Hf2In in #11
functional: r²SCAN
bulk modulus B: 110 GPa

CoNiCuSi in #216, neutral Ni-on-Cu antisite, 32-atom cell
functional: r²SCAN
mean density of states in a window of roughly ±0.4 eV centred on EF: 0.531 states/eV per atom
spin polarization near the Fermi level: -24.45 %
maximum atom-resolved spin moment: 1.261 μB

MgHg3Te4 in Pmn21
functional: HISS
calculated largest energy gap near the Fermi level: 1.132 eV
calculated E_LUMO − E_HOMO: 1.132 eV

ScGeSe3 in Cmc21
functional: r2SCAN+rVV10
lattice parameter along the a axis: 3.778 Å
cell parameter along the b axis: 18.91 Å
cell length c: 6.700 Å
ρ: 4.918 g/cm³
average nearest-neighbor distance: 2.564 Å
mean spacing of neighbouring layers: 9.458 Å

Y4Ag4Se3STe4 in #6
functional: MACE-MPA-0 (machine-learned potential)
speed of sound (shear waves, polycrystal): 1.546 km s⁻¹
Debye temperature from elastic constants: 172.2 K

NaSbSe2 in C2/m
functional: optB88-vdW
V/N: 26.1 Å³/atom

Fe4Ni5, (100)-oriented film, about 11 Å thick ({110} on the underlying cubic axes)
functional: HISS
total magnetic moment per atom: 1.85 Bohr magnetons per atom

B2 ScAu, (1 1 0) surface, 14.2 Å film
functional: HSE06
vacuum work function: 3.73 eV

Mg2ZnS2Se in Cmc21, (100) surface, 11.9 Å film
functional: r²SCAN
specific surface energy: 0.63 J/m²

Al4Ti2C5 in #166, neutral C-site vacancy (next to 3 Al and 3 Ti), 33-atom cell, from the pure elements
functional: SevenNet-l3i5 (machine-learned potential)
E_form: 0.35 eV

Ca3Mg6Sb2PAs3 in P31m
functional: HSE06
E_f: -0.98 eV/atom

LaIrCu in #12
functional: r2SCAN+D3(BJ)
mean density of states in a window of roughly ±0.4 eV centred on EF: 0.506 states/eV per atom